formula	symmetry	functional	result
tetragonal PtSn5	#140	r2SCAN	reflectance (λ = 450 nm) 70 %; reflectance (λ = 550 nm) 71 %; reflectance (λ = 633 nm) 71 %; reflectance (λ = 650 nm) 71 %
ZnMnCrS4	Imma	HSE06	calculated spin-resolved band gap (one channel) 1.84 eV